When Ba2Ag2Bi2Se3S3 [Pm] is calculated with r²SCAN, the electron effective mass is 0.36 m_e.
When cubic Cu3IrZn8 [Pm-3m] is calculated with HSE06, the computed E_gap is 0.00 eV.
We ran LDA on tetragonal Cu2O [P4_2/mnm] and found that its D(E) averaged from about 0.2 eV below to about 0.2 eV above E_F is 0.104 states/eV per atom.
We ran rigid-ion Morse (force field) on TiGeO4 [I41/amd] (on the lattice of ZrGeO4) and found that its shear modulus (VRH average) is 71.88 GPa, its Young's modulus E in the Hill approximation is 185.2 GPa, its C11 is 249.9 GPa, its C12 is 125.5 GPa, its C13 is 83.37 GPa and its C33 is 232.9 GPa.